Simulation summary

compound & space group & case & method & remark & result \\
\hline
C & Fd$\bar{3}$m & substitutional Mg impurity neighboring a substitutional N impurity, charge +1, spin 1, about C3v symmetry, nucleus: C with 4 C at 1.49 to 1.56 Å, 1.49 Å from the atom with the most spin, mean of 6 alike & r2SCAN on HSE06 geometries & - & local spin population from Voronoi analysis 0.010 electrons \\
substrate-free Hf$_{0.5}$Zr$_{0.5}$O$_{2}$ film 6 cation layers thick, cut parallel to the (001) plane of the tetragonal P42/nmc crystal & - & hkl relative to a 3.6 Å × 3.6 Å × 5.2 Å cell, alternating Hf and Zr cation planes, each surface covered with 4 H$_{2}$O per 26 Å² cell & r2SCAN+rVV10 & not checked against measurements; it may have no barrier to the lower form; some molecules are loosely bound and turn easily; sensitive to the arrangement of H; only metastable & mean Bader charge of H2O bound to no cations (at the face with the higher vacuum level) 0.00 e; ⟨d(H$_{2}$O–cation)⟩ for H$_{2}$O shared by 2 cations (higher-vacuum-level surface) 2.45 angstrom; atoms-in-molecules (AIM) charge averaged over H$_{2}$O species bonded to 2 cations on the face with the higher-lying vacuum level -0.02 e \\
reaction HI* → H* + I* on Ru(0001) precovered with 2.5 acac per nm² & - & 1.59 nm² cell, acac: acetylacetonate & RPBE//rev-vdW-DF2 & not checked against measurements; an adsorbed state may be short-lived; only a state on top of the layer, and a chemisorbed one may have been missed & reaction energy with each species adsorbed separately -2.21 eV \\
pristine Si(001)(2×1) & - & band of the symmetric stretch of H bonded to Ge and Si (one mode per cell) at the reacting site after the step Ge2H6(g) → Ge2H5* + H* (at the two atoms of one dimer (bare Ge and bare Ge)), 2.4 nm² per periodic cell & rev-vdW-DF2 & not checked against measurements; the product may have lower forms & IR intensity per cell with the field normal to the surface 2.9 km/mol \\
fluorinated m-HfO$_{2}$($\bar{1}$11) holding 18.3 F/nm², after 2.3/nm² exchanges of O for 2 F & - & one impact of a neutral 25 eV Ar atom, θ = 0° from the surface normal, impact parameter b = 1.32 Å (F, height 1.0 Å) and 0.56 Å (Hf, depth 0.5 Å), T$_{slab}$ = 0 K, depth = 0 at the topmost host atom, negative above & r2SCAN molecular dynamics & one trajectory, not a mean & depth coordinate of the projectile at time 38.1 fs -0.91 angstrom; depth coordinate of the projectile at time 47.1 fs -0.97 angstrom; depth coordinate of the projectile at time 56 fs -1.10 angstrom; depth coordinate of the projectile at time 64.8 fs -1.23 angstrom; depth coordinate of the projectile at time 73.6 fs -1.37 angstrom \\
non-crystalline Ga-Zn oxide of metal composition Ga:Zn = 1:1 & - & Ga atom (neighbours O at 1.82, 1.83 and 1.88 Å; H at 1.63 Å; nearest metal Ga at 3.03 Å; 1.63 Å from the defect) at an O vacancy holding one H (charge -1; as H on metal; the missing O was bonded to 1 Ga and 2 Zn; nearest metals Ga at 1.7 Å, Zn at 2.0 Å, Zn at 2.3 Å, Zn at 2.8 Å and Ga at 3.6 Å) & r2SCAN meta-GGA & not checked against measurements; a learned potential made the glass; it may ionize in a larger cell; metals trap two of the electrons; without the cell's charged background, about 0.2 eV higher per unit of positive charge; with the core hole its sign may differ & ΔE$_{B}$(Ga 1s, initial state) with respect to the pristine-film Ga average 0.38 eV; initial-state chemical shift of the Ga 1s XPS binding energy from the same atom's defect-free value 0.63 eV \\
N diffusion along the Σ3 (112)[1-10] symmetric tilt grain boundary in fcc Cu & - & - & DFT (PBEsol) & the same calculation in r2SCAN missed its lab check & energy of substitutional N above the most favourable N configuration there 0.58 eV; energy of N in the interstitial position above its ground-state configuration there 0.00 eV \\
w-AlN & - & N-site O neighboring Al-site Zr, charge 0, spin 1, about Cs symmetry, nucleus: Al with 3 N at 1.88 to 1.93 Å and 1 O at 1.97 Å, 2.76 Å from the atom with the most spin & HSE06 hybrid DFT & the ground state is unsure & e²qQ/h of ²⁷Al 12.5 MHz; EFG asymmetry parameter η 0.09; local spin population from Voronoi analysis 0.186 electrons; atomic s spin population ρ$_{s}$ (PAW sphere) 0.006 electrons; local p-channel spin population (PAW-sphere projection) 0.026 electrons; d-projected spin magnetization within the atom's PAW sphere 0.021 electrons \\